With DD-r²SCAN, we obtain for Co on Ti's site in tetragonal SrTiO3 [I4/mcm] (net spin 2 μB at charge +1 and 1 μB at charge 0) (remark: the same atoms are lower as another defect; the spin is unsure; depends on the cell's size; may include a distortion of the host itself) a ΔQ (+1/0) of 2.03 amu^½ Å and a peak atomic displacement for the +1/0 charge-state pair of 0.15 Å.
With DFT-HSE06, we obtain for Cr_Sn in rutile SnO2 [#136] (spin magnetic moments of 2 and 3 μB in charge states 0 and -1, respectively) a ΔQ (0/-1) of 1.07 amu^½ Å and a peak atomic displacement for the 0/-1 charge-state pair of 0.09 Å.
With DFT-r2SCAN, we obtain for Ga_i in GaP (spin magnetic moments of 0 and 1 μB in charge states +1 and 0, respectively) (remark: one charge is never the lowest (negative U)) a ΔQ (+1/0) of 11.70 amu^½ Å and a peak atomic displacement for the +1/0 charge-state pair of 1.16 Å.
Calculations on an O dangling bond (backed by one Al) near the interface of amorphous Al2O3 on monolayer WSe2 (1.2 Å into the a-Al2O3 from interface 2) with HSE06+D3(BJ) (remark: one site in one model; one charge is only metastable; the defect moves or rebonds away from this site; includes a wider rearrangement of the stack; not converged with the cell's size; this method missed its lab check; includes rebonding) yield a ΔQ (+1/-1) of 10.0 amu^½ Å.